At the hybrid DFT (HSE06) level, MoS₂Te₂Ti [P6̄m2] (fixed HfMoS₂Te₂ cell) shows a net magnetic moment of 0.01 μB per atom.
At the hybrid DFT (HSE06) level, Co₃MgO₁₂V₄ [Im3̄] (remark: doubtful: the run may have ended in a false, metastable or unconverged electronic or spin state) shows a net magnetic moment of 0.35 μB per atom.
According to DFT (r2SCAN), ClHoIn₂O₄ [P4/mmm] (fixed HoBi₂O₄Cl cell) has a net magnetic moment of 0.50 μB per atom.
At the optB88-vdW level, HfZrPtCo [F-43m] shows a net magnetic moment of 0.13 μB per atom.
At the DFT (r2SCAN) level, TiCo6Si5 [Cmmm] shows a net magnetic moment of 0.50 μB per atom.
At the EV93 level, CoPbRhTi [F4̄3m] (remark: not the ground state) shows a net magnetic moment of 0.50 μB per atom.
At the DFT (r2SCAN) level, AgBa₂Fe₂N₃ [Cc] shows a net magnetic moment of 0.00 μB per atom.
At the DFT (PBEsol) level, Fe7Ni [Cmmm] shows a net magnetic moment of 1.99 μB per atom.
According to DFT (PBEsol), Co2Rh5Pt [I4/mmm] has a net magnetic moment of 0.73 μB per atom.
At the MGGAC level, Co₈Sn [I4/mmm] (in the ferromagnetic phase) shows a net magnetic moment of 1.49 μB per atom.
At the DFT (r2SCAN) level, CrH₆Mg [R3̄] shows a net magnetic moment of 0.29 μB per atom.
At the rSCAN level, ScFeO3 [P4mm] shows a net magnetic moment of 0.00 μB per atom.